Relaxed structures from a DFT study of Cu on Ga's site at the Ga core of the 30° Shockley partial in GaSb (F-43m)

They can include metastable forms and reference structures, such as a clean host or a free molecule. Learned potentials proposed many of the starting structures, and made any amorphous part.

The defect in the dipole's cell (CuGa287Sb288), relaxed in r2SCAN:
576
Lattice="23.1983 -21.2788 1.0439 21.9976 21.2788 -0.9209 0 0 17.3492" pbc="T T T"
Sb 13.513 10.203 -0.408
Ga 16.032 11.095 -0.281
Ga 31.077 11.057 -0.311
Sb 16.055 13.775 -0.272
Sb 18.603 6.647 -0.209
Sb 26.13 6.62 -0.167
Ga 21.116 7.516 -0.171
Ga 28.626 7.499 -0.22
Sb 21.086 10.173 -0.189
Sb 28.593 10.151 -0.227
Ga 23.594 11.048 -0.177
Ga 18.588 14.612 -0.166
Ga 26.095 14.588 -0.167
Ga 18.67 3.99 -0.131
Ga 26.203 3.967 -0.106
Sb 23.594 13.705 -0.141
Sb 26.123 17.245 -0.087
Sb 18.667 17.27 -0.061
Ga 21.187 18.16 -0.031
Sb 14.019 -0.481 0.149
Ga 23.829 0.429 0.05
Ga 16.462 0.453 0.057
Ga 14.037 -3.145 0.306
Ga 29.063 -3.102 0.257
Sb 34.237 -3.859 0.402
Ga 11.611 -6.832 0.504
Ga 34.218 -6.542 0.509
Sb 11.629 -4.217 0.51
Sb 9.081 -7.588 0.64
Ga 6.611 -3.131 0.773
Ga 36.8 -3.028 0.883
Sb 6.654 -0.452 0.935
Ga 4.218 0.484 1.048
Sb 44.604 -0.452 1.185
Ga 42.127 0.453 1.252
Sb 4.57 3.125 1.308
Sb 36.949 -0.387 1.429
Ga 7.125 3.994 1.375
Sb 7.182 6.656 1.477
Ga 37.316 4.051 1.644
Sb 37.357 6.691 1.676
Ga 9.718 7.511 1.686
Ga 12.257 11.113 1.739
Sb 12.36 3.05 1.828
Sb 34.833 3.212 1.841
Ga 32.361 7.558 1.809
Sb 32.342 10.198 1.832
Ga 14.865 3.984 1.943
Sb 14.809 6.647 1.851
Sb 29.887 6.629 1.941
Ga 17.324 7.535 1.938
Sb 17.304 10.201 1.905
Ga 27.343 11.034 1.95
Sb 10.37 -0.675 2.006
Ga 29.949 3.973 2.009
Sb 22.374 6.626 2.007
Ga 24.877 7.503 2.002
Sb 24.844 10.157 1.987
Ga 19.824 11.062 1.973
Sb 19.838 13.722 2.009
Sb 27.334 13.686 1.981
Ga 22.35 14.6 2.036
Sb 32.524 -0.44 2.135
Sb 19.941 3.095 2.061
Sb 27.463 3.084 2.067
Ga 22.444 3.972 2.074
Sb 22.406 17.258 2.132
Ga 24.913 18.153 2.111
Sb 25.129 -0.455 2.211
Ga 20.096 0.444 2.24
Ga 27.623 0.43 2.169
Sb 17.608 -0.447 2.287
Ga 12.737 0.441 2.261
Sb 20.27 -18.162 2.397
Ga 22.771 -17.263 2.356
Sb 22.839 -14.608 2.437
Ga 25.349 -13.722 2.443
Ga 22.83 -6.641 2.44
Sb 22.766 -3.986 2.371
Ga 17.752 -3.103 2.396
Ga 25.271 -3.108 2.373
Ga 17.851 -13.712 2.506
Sb 17.855 -11.061 2.529
Sb 25.372 -11.064 2.473
Ga 20.352 -10.178 2.478
Ga 27.887 -10.183 2.516
Sb 20.328 -7.524 2.459
Sb 27.88 -7.524 2.488
Ga 15.314 -6.665 2.54
Sb 15.272 -4.009 2.484
Sb 30.357 -3.977 2.468
Ga 32.875 -3.061 2.509
Ga 30.397 -6.636 2.563
Ga 10.34 -3.265 2.617
Sb 32.943 -11.088 2.676
Ga 12.85 -10.228 2.67
Sb 12.836 -7.584 2.698
Sb 35.476 -7.487 2.719
Ga 34.818 0.694 2.674
Ga 7.829 -6.718 2.827
Sb 7.845 -4.074 2.886
Ga 38.009 -6.635 2.951
Ga 8.114 0.454 2.995
Sb 38.068 -3.973 3.062
Ga 40.616 -3.123 3.16
Sb 3.055 -0.457 3.221
Ga 0.582 0.458 3.291
Sb 40.894 -0.467 3.408
Ga 38.424 0.391 3.53
Sb 8.434 3.071 3.529
Sb 38.543 3.083 3.757
Ga 10.999 3.89 3.92
Sb 10.995 6.581 3.888
Ga 36.111 7.551 3.863
Sb 13.515 10.189 3.937
Ga 33.626 4.162 3.999
Sb 33.59 6.771 3.991
Ga 13.514 7.511 3.996
Ga 31.095 11.049 4.027
Sb 18.595 6.64 4.125
Ga 28.636 7.513 4.115
Sb 21.085 10.17 4.144
Sb 28.599 10.164 4.109
Ga 16.038 11.071 4.069
Sb 16.059 13.737 4.094
Sb 16.149 3.096 4.156
Sb 31.209 3.084 4.163
Ga 18.663 3.981 4.207
Ga 26.206 3.967 4.23
Sb 26.141 6.623 4.169
Ga 21.108 7.513 4.165
Ga 23.594 11.05 4.157
Sb 23.605 13.709 4.191
Ga 18.583 14.602 4.183
Ga 26.11 14.594 4.166
Sb 26.162 17.254 4.246
Ga 31.281 0.4 4.315
Sb 23.712 3.088 4.254
Sb 18.641 17.26 4.293
Ga 21.16 18.153 4.315
Sb 28.807 -0.459 4.393
Sb 21.392 -0.448 4.395
Ga 16.292 0.449 4.426
Ga 23.88 0.436 4.372
Sb 24.002 -18.159 4.519
Ga 26.524 -17.258 4.529
Ga 21.506 -3.102 4.528
Sb 13.791 -0.475 4.544
Ga 19.023 -17.272 4.583
Sb 26.598 -14.602 4.616
Ga 21.586 -13.724 4.614
Sb 21.601 -11.066 4.644
Ga 24.107 -10.182 4.638
Sb 24.089 -7.526 4.618
Ga 19.075 -6.646 4.629
Ga 26.601 -6.65 4.642
Sb 19.015 -3.992 4.562
Sb 26.544 -3.995 4.563
Ga 14.01 -3.126 4.647
Ga 29.056 -3.104 4.603
Sb 19.087 -14.614 4.657
Ga 29.122 -13.72 4.679
Sb 29.159 -11.056 4.699
Ga 16.605 -10.186 4.709
Sb 16.583 -7.536 4.695
Sb 14.12 -11.092 4.806
Ga 31.685 -10.171 4.818
Sb 31.699 -7.496 4.76
Sb 34.245 -3.877 4.762
Ga 11.549 -6.658 4.853
Ga 34.224 -6.562 4.857
Sb 11.525 -3.986 4.863
Sb 9.074 -7.58 4.98
Ga 6.673 -3.144 5.103
Ga 36.815 -3.08 5.241
Sb 6.92 -0.477 5.212
Ga 34.894 0.691 5.189
Ga 4.42 0.454 5.339
Sb 44.513 -0.458 5.557
Ga 42.034 0.446 5.645
Sb 4.597 3.112 5.635
Sb 37.181 -0.466 5.717
Ga 7.138 3.984 5.693
Sb 7.192 6.649 5.802
Ga 37.341 4.049 5.938
Sb 37.366 6.688 6.009
Ga 9.723 7.507 6.017
Sb 34.872 3.19 6.09
Ga 12.256 11.108 6.079
Sb 12.321 3.029 6.186
Sb 14.797 6.626 6.197
Ga 32.356 7.565 6.195
Sb 17.308 10.173 6.247
Sb 32.341 10.202 6.193
Ga 14.845 3.959 6.29
Ga 29.941 3.976 6.312
Sb 22.374 6.629 6.342
Sb 29.881 6.632 6.281
Ga 17.319 7.512 6.279
Ga 24.877 7.503 6.335
Sb 24.84 10.157 6.324
Ga 19.826 11.05 6.31
Ga 27.34 11.031 6.289
Sb 19.849 13.708 6.344
Sb 27.326 13.681 6.326
Sb 32.743 -0.387 6.422
Sb 19.944 3.099 6.396
Sb 27.456 3.084 6.408
Ga 22.447 3.974 6.41
Ga 22.358 14.596 6.367
Ga 24.923 18.157 6.432
Ga 20.121 0.447 6.535
Sb 22.417 17.254 6.457
Sb 17.642 -0.452 6.557
Sb 25.096 -0.458 6.576
Ga 27.578 0.429 6.554
Sb 20.249 -18.167 6.74
Ga 22.756 -17.265 6.699
Sb 22.762 -3.988 6.711
Ga 17.755 -3.106 6.72
Ga 25.265 -3.11 6.711
Sb 22.829 -14.609 6.777
Ga 17.856 -13.711 6.839
Ga 25.339 -13.715 6.784
Sb 25.37 -11.058 6.811
Ga 20.352 -10.178 6.818
Sb 20.325 -7.524 6.802
Sb 27.887 -7.515 6.825
Ga 22.826 -6.643 6.78
Sb 15.275 -4.013 6.803
Sb 30.377 -3.958 6.805
Ga 12.568 0.424 6.763
Sb 17.856 -11.061 6.87
Ga 27.888 -10.176 6.856
Ga 15.32 -6.669 6.866
Ga 30.409 -6.622 6.903
Ga 32.899 -3.025 6.859
Sb 32.943 -11.093 7.014
Ga 12.851 -10.235 6.974
Sb 12.84 -7.592 6.965
Sb 35.47 -7.493 7.071
Ga 10.308 -3.261 7.141
Ga 7.821 -6.729 7.173
Ga 38.004 -6.648 7.307
Sb 7.82 -4.088 7.261
Sb 38.04 -3.989 7.441
Ga 40.582 -3.125 7.518
Sb 3.108 -0.451 7.481
Ga 7.94 0.48 7.5
Ga 0.631 0.456 7.569
Sb 10.291 -0.668 7.753
Sb 40.769 -0.46 7.807
Sb 8.395 3.093 7.886
Ga 38.277 0.458 7.984
Sb 38.508 3.124 8.107
Sb 10.984 6.588 8.23
Ga 36.112 7.544 8.201
Ga 10.977 3.902 8.27
Ga 33.644 3.99 8.318
Sb 33.627 6.65 8.318
Ga 13.507 7.513 8.335
Sb 13.515 10.19 8.277
Sb 28.592 10.152 8.448
Ga 16.043 11.058 8.404
Ga 31.077 11.057 8.369
Sb 16.074 13.716 8.426
Sb 16.168 3.093 8.493
Sb 31.176 3.107 8.492
Ga 18.67 3.991 8.545
Sb 18.602 6.647 8.468
Sb 26.129 6.622 8.508
Ga 21.114 7.517 8.504
Ga 28.625 7.5 8.455
Sb 21.085 10.173 8.488
Ga 23.592 11.049 8.497
Sb 23.593 13.706 8.534
Ga 18.593 14.599 8.509
Ga 26.093 14.588 8.507
Ga 31.417 0.463 8.58
Sb 23.707 3.085 8.593
Ga 26.202 3.968 8.569
Sb 26.123 17.245 8.588
Sb 18.661 17.254 8.618
Ga 21.179 18.15 8.642
Sb 28.916 -0.452 8.692
Sb 21.336 -0.448 8.745
Ga 23.827 0.431 8.724
Ga 16.461 0.454 8.732
Sb 24.01 -18.162 8.848
Sb 14.019 -0.48 8.824
Ga 19.012 -17.28 8.931
Ga 26.531 -17.262 8.854
Sb 26.601 -14.606 8.944
Sb 19 -3.989 8.901
Sb 26.547 -3.988 8.895
Ga 21.494 -3.102 8.865
Ga 29.06 -3.103 8.935
Sb 19.079 -14.62 8.997
Ga 21.579 -13.728 8.955
Ga 29.127 -13.732 9.009
Sb 21.601 -11.07 8.981
Sb 29.157 -11.066 9.034
Ga 16.593 -10.193 9.047
Ga 24.107 -10.182 8.977
Sb 16.566 -7.538 9.036
Sb 24.093 -7.525 8.953
Ga 19.06 -6.645 8.968
Ga 26.603 -6.645 8.976
Ga 14.037 -3.145 8.981
Sb 14.099 -11.081 9.145
Sb 31.692 -7.499 9.101
Sb 34.219 -3.873 9.125
Ga 31.68 -10.174 9.155
Ga 11.61 -6.832 9.18
Ga 34.213 -6.558 9.207
Sb 11.629 -4.217 9.185
Sb 9.08 -7.588 9.318
Ga 6.611 -3.131 9.447
Ga 36.787 -3.096 9.643
Sb 6.652 -0.452 9.61
Ga 4.216 0.482 9.722
Sb 44.595 -0.461 9.86
Ga 42.115 0.435 9.939
Sb 4.569 3.123 9.982
Ga 7.123 3.993 10.049
Sb 36.962 -0.443 10.134
Sb 7.181 6.654 10.151
Ga 37.314 4.015 10.324
Sb 37.359 6.664 10.355
Ga 9.717 7.51 10.361
Ga 12.254 11.121 10.415
Sb 12.36 3.05 10.504
Sb 34.834 3.169 10.512
Sb 14.809 6.645 10.53
Ga 32.365 7.547 10.487
Sb 32.344 10.19 10.509
Ga 14.865 3.984 10.62
Sb 29.887 6.628 10.615
Ga 17.326 7.53 10.622
Sb 17.308 10.192 10.595
Ga 27.341 11.036 10.624
Sb 10.369 -0.675 10.681
Sb 19.94 3.096 10.738
Sb 27.462 3.082 10.741
Ga 22.444 3.973 10.749
Ga 29.949 3.973 10.684
Sb 22.373 6.628 10.683
Ga 24.876 7.504 10.677
Sb 24.842 10.159 10.663
Ga 19.825 11.064 10.652
Sb 19.837 13.722 10.692
Sb 27.332 13.687 10.657
Ga 22.349 14.599 10.713
Sb 32.531 -0.469 10.822
Ga 27.623 0.427 10.843
Sb 22.405 17.256 10.806
Ga 24.91 18.152 10.784
Sb 25.128 -0.457 10.883
Ga 12.736 0.441 10.936
Ga 20.095 0.445 10.915
Ga 22.761 -17.271 11.032
Sb 22.765 -3.988 11.042
Ga 25.268 -3.11 11.044
Sb 17.607 -0.448 10.962
Sb 20.259 -18.176 11.075
Sb 22.832 -14.615 11.111
Ga 25.342 -13.727 11.118
Sb 25.366 -11.07 11.147
Sb 20.327 -7.527 11.132
Ga 22.828 -6.644 11.113
Sb 30.342 -3.982 11.138
Ga 17.753 -3.103 11.07
Ga 17.847 -13.722 11.181
Sb 17.853 -11.069 11.204
Ga 20.35 -10.183 11.152
Ga 27.88 -10.188 11.19
Sb 27.87 -7.531 11.16
Ga 15.314 -6.666 11.215
Ga 30.383 -6.64 11.241
Sb 15.272 -4.01 11.159
Ga 12.85 -10.231 11.343
Ga 10.338 -3.265 11.291
Ga 32.863 -3.099 11.26
Sb 32.942 -11.089 11.352
Sb 12.836 -7.586 11.372
Sb 35.482 -7.481 11.409
Ga 34.832 0.65 11.384
Ga 7.827 -6.717 11.502
Ga 38.019 -6.605 11.6
Sb 7.843 -4.073 11.562
Ga 8.114 0.455 11.669
Ga 40.552 -3.169 11.824
Sb 38.002 -3.972 11.864
Sb 3.054 -0.458 11.895
Ga 0.579 0.453 11.964
Sb 40.891 -0.503 12.092
Sb 8.434 3.072 12.203
Ga 38.416 0.322 12.264
Sb 38.534 3.043 12.448
Ga 36.112 7.542 12.534
Ga 10.999 3.893 12.595
Sb 10.996 6.585 12.562
Sb 13.515 10.198 12.612
Ga 33.634 4.129 12.672
Sb 33.597 6.746 12.666
Ga 13.514 7.517 12.671
Ga 31.095 11.048 12.7
Ga 16.034 11.089 12.749
Sb 16.149 3.096 12.832
Sb 31.205 3.079 12.836
Sb 18.596 6.64 12.807
Sb 26.141 6.622 12.843
Ga 21.109 7.515 12.843
Ga 28.636 7.512 12.789
Sb 21.085 10.172 12.823
Sb 28.598 10.164 12.783
Ga 23.594 11.052 12.835
Sb 16.049 13.762 12.764
Ga 26.108 14.595 12.843
Sb 23.713 3.086 12.928
Ga 18.664 3.981 12.886
Ga 26.206 3.966 12.904
Sb 23.604 13.711 12.869
Ga 18.575 14.617 12.861
Sb 26.16 17.255 12.921
Ga 23.879 0.434 13.045
Ga 31.276 0.397 12.984
Sb 18.634 17.275 12.963
Ga 21.154 18.15 12.987
Sb 28.803 -0.465 13.064
Sb 21.391 -0.45 13.069
Ga 16.292 0.448 13.101
Sb 24.001 -18.162 13.192
Ga 26.521 -17.26 13.203
Sb 19.016 -3.994 13.236
Sb 26.534 -3.999 13.237
Ga 21.507 -3.104 13.202
Sb 13.791 -0.475 13.219
Ga 19.008 -17.291 13.263
Sb 19.08 -14.627 13.332
Sb 26.596 -14.604 13.29
Ga 21.579 -13.733 13.29
Sb 21.596 -11.073 13.318
Ga 24.103 -10.188 13.313
Sb 24.084 -7.531 13.292
Ga 26.596 -6.654 13.316
Ga 19.075 -6.649 13.303
Ga 14.01 -3.126 13.322
Ga 29.044 -3.113 13.274
Ga 29.119 -13.721 13.353
Sb 29.155 -11.059 13.373
Ga 16.604 -10.192 13.382
Sb 16.582 -7.539 13.369
Sb 31.696 -7.495 13.428
Sb 34.339 -3.825 13.418
Sb 14.119 -11.098 13.478
Ga 31.678 -10.167 13.49
Ga 11.548 -6.657 13.525
Ga 34.196 -6.494 13.511
Sb 11.524 -3.985 13.537
Sb 9.073 -7.58 13.654
Ga 6.671 -3.143 13.778
Cu 36.787 -3.077 13.903
Sb 6.92 -0.476 13.886
Ga 34.916 0.645 13.915
Ga 4.42 0.456 14.012
Sb 44.517 -0.459 14.234
Ga 42.036 0.438 14.319
Sb 4.598 3.114 14.308
Sb 37.166 -0.583 14.446
Ga 7.14 3.988 14.368
Sb 7.195 6.653 14.475
Ga 37.336 4.047 14.611
Sb 37.365 6.689 14.683
Ga 9.726 7.516 14.69
Ga 12.258 11.138 14.746
Sb 34.875 3.168 14.779
Sb 12.322 3.031 14.86
Sb 14.797 6.63 14.871
Ga 32.358 7.559 14.862
Sb 17.305 10.188 14.924
Sb 32.341 10.199 14.863
Ga 14.846 3.961 14.964
Ga 29.941 3.976 14.985
Sb 22.376 6.627 15.017
Sb 29.881 6.632 14.953
Ga 17.317 7.521 14.958
Ga 24.879 7.502 15.009
Sb 24.842 10.156 14.999
Ga 27.341 11.031 14.964
Ga 19.825 11.058 14.987
Sb 19.843 13.717 15.019
Sb 27.327 13.681 15.001
Ga 22.355 14.599 15.046
Sb 32.724 -0.404 15.087
Sb 19.946 3.096 15.072
Sb 27.457 3.082 15.081
Ga 22.448 3.973 15.085
Sb 22.415 17.257 15.131
Ga 24.921 18.159 15.108
Sb 17.642 -0.453 15.232
Ga 20.123 0.444 15.211
Ga 27.576 0.427 15.224
Sb 25.095 -0.46 15.25
Sb 20.255 -18.171 15.412
Ga 22.759 -17.265 15.372
Sb 22.762 -3.99 15.387
Ga 17.756 -3.108 15.394
Ga 25.265 -3.112 15.387
Ga 12.568 0.425 15.438
Sb 22.83 -14.609 15.451
Ga 17.856 -13.714 15.514
Ga 25.34 -13.716 15.458
Sb 17.855 -11.061 15.544
Sb 25.369 -11.059 15.485
Ga 20.353 -10.18 15.493
Ga 27.886 -10.177 15.53
Sb 20.325 -7.525 15.477
Sb 27.884 -7.517 15.499
Ga 15.321 -6.67 15.539
Ga 22.827 -6.645 15.456
Sb 15.276 -4.014 15.478
Sb 30.366 -3.959 15.475
Ga 32.897 -3.058 15.46
Ga 12.85 -10.234 15.645
Sb 12.839 -7.591 15.637
Ga 30.404 -6.622 15.567
Sb 32.948 -11.081 15.684
Sb 35.468 -7.456 15.714
Ga 7.821 -6.728 15.846
Ga 10.308 -3.261 15.816
Ga 37.982 -6.543 15.941
Sb 7.819 -4.087 15.935
Sb 38.026 -3.842 16.009
Ga 40.575 -3.104 16.193
Sb 3.113 -0.45 16.156
Ga 0.637 0.459 16.24
Ga 7.941 0.482 16.175
Sb 10.292 -0.667 16.427
Sb 40.765 -0.436 16.487
Ga 38.259 0.499 16.6
Sb 8.396 3.095 16.56
Sb 38.515 3.153 16.784
Ga 10.978 3.905 16.944
Sb 10.986 6.593 16.902
Ga 36.109 7.555 16.871
Ga 33.642 4.001 16.987
Sb 33.625 6.659 16.991
Ga 13.509 7.521 17.006
Ga 31.406 0.465 17.231
Sb 16.168 3.092 17.167
Sb 31.176 3.111 17.165
Sb 23.708 3.083 17.268
Sb 21.337 -0.45 17.42
Sb 28.91 -0.451 17.366
Sb 24.016 -18.158 17.52
Ga 26.535 -17.26 17.528
Ga 21.495 -3.104 17.542
Ga 19.023 -17.27 17.6
Sb 26.605 -14.603 17.618
Ga 21.584 -13.724 17.629
Sb 24.095 -7.524 17.63
Ga 19.061 -6.645 17.643
Sb 19.001 -3.989 17.577
Sb 26.549 -3.987 17.575
Sb 19.083 -14.611 17.673
Ga 29.13 -13.728 17.683
Sb 21.604 -11.066 17.657
Sb 29.161 -11.062 17.708
Ga 16.594 -10.191 17.721
Ga 24.11 -10.18 17.652
Sb 16.566 -7.536 17.71
Ga 26.607 -6.644 17.652
Sb 14.097 -11.072 17.817
Ga 31.684 -10.168 17.826
Sb 31.697 -7.491 17.768
